Simulation summary

Within LAK on r²SCAN geometries, an O atom (bonded to 1 In and 2 Ga at 1.79 to 2.12 Å) (the higher in coupling of 2 such) in amorphous In-Ga-Zn-O (In:Ga:Zn = 3:2:1) (defect-free, quenched sample 4) (remark: such values missed their lab check; a learned potential made the glass) is found to have an oxygen-17 quadrupolar coupling C_Q of 6.09 MHz.

An O atom (bonded to 2 In and 1 Ga at 1.90 to 2.11 Å) in amorphous In-Ga-Zn-O (In:Ga:Zn = 2:1:2) (defect-free, quenched sample 7) was studied in LAK on r²SCAN geometries (remark: such values missed their lab check; a learned potential made the glass), where its oxygen-17 quadrupolar coupling C_Q equals 3.82 MHz.